First-principles data

With r2SCAN, we obtain for Ti3Sb2(PO4)6 (R3) an average Bader charge of Ti of 2.44 e, an average Bader charge of Sb of 2.10 e, an average Bader charge of P of 3.89 e and an average Bader charge of O of -1.45 e.
With r2SCAN, we obtain for Zn6PdTi (Amm2) an average Bader charge of Ti of 1.20 e, an average Bader charge of Pd of -0.55 e and an average Bader charge of Zn of -0.11 e.
Calculations on PtSiBi (C2/m) with r2SCAN yield an average Bader charge of Pt of -1.55 e, an average Bader charge of Si of 1.12 e and an average Bader charge of Bi of 0.43 e.
With r2SCAN, we obtain for Bi2Co2Y7 (Imm2) an average Bader charge of Y of 1.27 e, an average Bader charge of Co of -2.70 e and an average Bader charge of Bi of -1.76 e.
Calculations on Au2Pd5Ni2 (P-1) with r2SCAN yield an average Bader charge of Ni of 0.41 e, an average Bader charge of Pd of -0.08 e and an average Bader charge of Au of -0.19 e.
Calculations on Ag2Rh3Ca8 (Cmmm) with r2SCAN yield an average Bader charge of Ca of 1.24 e, an average Bader charge of Rh of -2.10 e and an average Bader charge of Ag of -1.81 e.
Calculations on SmRu2 (P63/mmc) with r2SCAN yield an average Bader charge of Sm of 1.41 e and an average Bader charge of Ru of -0.70 e.
Calculations on Ga4Zn2Sr3 (P-6m2) with r2SCAN yield an average Bader charge of Sr of 1.38 e, an average Bader charge of Zn of -0.59 e and an average Bader charge of Ga of -0.74 e.
Calculations on ScCoRhSn (F-43m) with r2SCAN yield an average Bader charge of Sc of 1.54 e, an average Bader charge of Co of -0.34 e, an average Bader charge of Rh of -1.27 e and an average Bader charge of Sn of 0.07 e.
With r2SCAN, we obtain for fluorite-type PtAl2 (Fm-3m) an average Bader charge of Pt of -3.94 e and an average Bader charge of Al of 1.97 e.
With r2SCAN+rVV10, we obtain for ordered AuSe0.5S0.5 (Cm) an average Bader charge of Au of 0.20 e, an average Bader charge of Se of -0.07 e and an average Bader charge of S of -0.32 e.
With r2SCAN, we obtain for NiPdPtSn (P4/nmm) an average Bader charge of Ni of 0.07 e, an average Bader charge of Pd of -0.22 e, an average Bader charge of Pt of -0.72 e and an average Bader charge of Sn of 0.86 e.